First-principles data

At the LAK ΔSCF on r2SCAN geometries level, a Ga atom (with a share of the trapped electrons; neighbours O at 1.82, 1.85 and 1.87 Å; nearest metal In at 2.62 Å; 1.87 Å from the defect) at an O vacancy (charge 0; the missing O was bonded to 2 In and 1 Ga; nearest metals Ga at 1.9 Å, In at 1.9 Å, In at 2.4 Å, Zn at 3.3 Å and Zn at 3.4 Å) in low-density a-InGaZnO$_4$ model with ρ = 4.75 g·cm⁻³ (remark: not checked against measurements; a learned potential made the glass; the structure isn't a minimum in HSE06) shows a core-level Ga 2p binding-energy shift (relative to its element's mean in the defect-free film) of -0.68 eV.